First-principles data

When Ta4GeC2 (Cmcm) is calculated with r²SCAN, the avg. Bader vol. (Ta) is 13.4 Å³, the avg. Bader vol. (Ge) is 18.9 Å³ and the avg. Bader vol. (C) is 11.6 Å³.

We ran r²SCAN+rVV10 on FeGeAsO (P4/nmm, No. 129) (remark: elastically unstable) and found that its crystallographic density D_x is 4.84 g/cm³.

We ran r²SCAN on Sr4In2Ga (R-3m, No. 166) and found that its Sr 4d contribution to N(E_F) in states per eV per Sr atom is 0.32, its In 5s contribution to N(E_F) in states per eV per In atom is 0.006, its In 5p contribution to N(E_F) in states per eV per In atom is 0.85, its Ga 4s contribution to N(E_F) in states per eV per Ga atom is 0.042 and its Ga 4p contribution to N(E_F) in states per eV per Ga atom is 0.12.

When BaIn3Sn (Cmcm, No. 63) is calculated with r²SCAN, the ⟨q_Bader⟩(Ba) is 1.31 e, the ⟨q_Bader⟩(In) is -0.24 e and the ⟨q_Bader⟩(Sn) is -0.60 e.

When NaH2As3O9 (P-1) is calculated with r²SCAN, the elastic constant C24 is 0.8 GPa, the elastic constant C25 is -7.0 GPa, the elastic constant C26 is -3.0 GPa, the elastic constant C34 is -6.2 GPa, the elastic constant C35 is 10.0 GPa and the elastic constant C36 is -2.2 GPa.

When CsNpPuO6 (C2/m, No. 12) is calculated with HSE06, the theoretical E_gap is 2.35 eV.

When C18H24O2 (P-1) is calculated with r²SCAN+rVV10, the C 2p orbital occupancy per atom is 2.9, the normalized first moment of the occupied C 2p projected density of states about the VBM is -5.24 eV, the H 1s orbital occupancy per atom is 0.7, the normalized first moment of the occupied H 1s projected density of states about the VBM is -5.59 eV, the O 2p orbital occupancy per atom is 4.3 and the normalized first moment of the occupied O 2p projected density of states about the VBM is -5.11 eV.

We ran r²SCAN on TmMg2 Laves phase and found that its optical absorption per unit volume of a small spherical particle in water between 400 and 700 nm is 23 μm²/μm³ and its optical absorption per unit volume of a small spherical particle in water between 700 and 1350 nm is 4.9 μm²/μm³.

We ran r²SCAN on Fe4Si (I4/m) and found that its heat of formation is -0.12 eV per atom.

When Ba4Rh3O10 (P2_1/c, No. 14) is calculated with r²SCAN, the μ_0M is 0.14 T and the spin polarization P at the Fermi energy is -100 %.

When PbFePuO5 (C2/c, No. 15) is calculated with r²SCAN+U, the heat of formation is -2.13 eV per atom.

We ran r²SCAN on Pd4CuAl3 (P4/mmm) and found that its elastic constant C11 is 196 GPa, its elastic constant C12 is 163 GPa, its elastic constant C13 is 157 GPa, its elastic constant C33 is 198 GPa, its elastic constant C44 is 92.5 GPa and its elastic constant C66 is 93.8 GPa.

When YRh2Sb2 (P4/nmm, No. 129) is calculated with r²SCAN, the Sb 5p orbital occupancy per atom is 3.4 and the Sb 5p-band center vs. E_F (occupied states) is -4.17 eV.

We ran r²SCAN on Ca2Rh4GaGe3 (P-4m2) and found that its minimum Rh–Ge interatomic distance is 2.45 angstrom, its minimum Rh–Ga interatomic distance is 2.49 angstrom and its minimum Ca–Rh interatomic distance is 3.20 angstrom.

We ran r²SCAN on Zr2NiZn16 (R3m, No. 160) and found that its electric field gradient (EFG) V_zz at nickel nuclei is -1.46 ×10²¹ V/m², its nickel electric field gradient (EFG) asymmetry parameter is 0.00, its abs(C_Q) for Ni is 5.72 MHz and its highest zero-field quadrupole resonance frequency of the Ni nuclei is 2.86 MHz.

When RbCuSbCl6 (P1, No. 1) is calculated with r²SCAN+U+rVV10, the Sb 5p orbital occupancy per atom is 2.0, the Cl 3p orbital occupancy per atom is 5.5 and the normalized first moment of the occupied Cl 3p projected density of states about the VBM is -2.00 eV.